Computed values

| Crystal | Space group | Method | Result |
|---|---|---|---|
| Cs2YInBr6 | P2_1/c, monoclinic | r2SCAN+rVV10 | highest Γ-point phonon frequency without LO–TO splitting 189 cm^-1; position of the strongest Raman peak between 120 and 400 cm⁻¹ 167 cm^-1; differential Raman cross-section per unit volume of the most intense peak between 120 and 400 cm⁻¹ 185.5 10⁻⁹ per cm and steradian; total Raman scattering efficiency in the 120–400 cm⁻¹ range (excluding LO modes) 314.3 10⁻⁹ per cm and steradian; area of the most intense Raman band in the 120–400 cm⁻¹ range as a percentage of the full-spectrum area 38 % |
| PbHgF6 | R-3, rhombohedral | DFT (r2SCAN) | highest Γ-point phonon frequency without LO–TO splitting 520 cm^-1; Raman shift of the most intense peak 520 cm^-1; Raman efficiency of the most intense line above 50 cm⁻¹ 875.2 10⁻⁹ per cm and steradian; total Raman efficiency S_tot for shifts above 50 cm⁻¹ without LO lines 1188.2 10⁻⁹ per cm and steradian; integrated intensity of the strongest Raman peak relative to the total above 50 cm⁻¹ (LO modes excluded) 74 % |
| LuOI | P4/nmm, tetragonal | DFT (r2SCAN) | highest Γ-point phonon frequency without LO–TO splitting 541 cm^-1; position of the strongest Raman peak between 120 and 400 cm⁻¹ 383 cm^-1; differential Raman cross-section per unit volume of the most intense peak between 120 and 400 cm⁻¹ 46.0 10⁻⁹ per cm and steradian; total Raman scattering efficiency in the 120–400 cm⁻¹ range (excluding LO modes) 49.8 10⁻⁹ per cm and steradian; area of the most intense Raman band in the 120–400 cm⁻¹ range as a percentage of the full-spectrum area 11 % |
| K2Al2Sb2O7 | R-3m, rhombohedral | DFT-PBEsol | highest Γ-point phonon frequency without LO–TO splitting 1009 cm^-1 |